First-principles data

formula, case, theory, remark, result
near-interface Si dangling bond with three C back-bonds at nitrided SiO2 on polar-face 4H-SiC, "0.7 Å into the 4H-SiC from interface 1, the Si face, (0001), of 4H-SiC against nitrided SiO2, total charge 0, reaction: Si• + H2 → Si-H + H", HSE06, one path at one site in one model; this method missed its lab check, energy of the initial state with respect to the neutral dangling bond plus free H2 0.24 eV; apparent activation energy relative to the separated neutral dangling bond and gas-phase H2 0.85 eV; E(separated products) − E(separated reactants) 0.68 eV
a Si dangling bond (backed by three O) near the interface of SiO2 on Si(001) (model 2), "2.6 Å into the amorphous SiO2 from interface 1, total charge 0, reaction: Si• + H2 → Si-H + H", HISS, one path at one site in one model; the reactants have a lower arrangement; the same calculation in HSE06 missed its lab check, energy of the initial state with respect to the neutral dangling bond plus free H2 0.25 eV